compound, space group, case, functional, band gap of the paramagnetic state from DMFT [eV], "largest long-time local moment (z component, paramagnetic DMFT) [μ_B]", maximum DMFT instantaneous local moment √⟨m_z²⟩ [μ_B]
La2Cu2O5, "Pnma, No. 62", "double counting: fixed, kelvin: 600", "r²SCAN+DMFT at 600 K with a fixed double counting, paramagnetic", 0.0, 0.51, 0.86
Mg2VO3, "Immm, No. 71", "double counting: following, kelvin: 600", "r²SCAN+DMFT at 600 K, paramagnetic", 3.7, 2.91, 2.98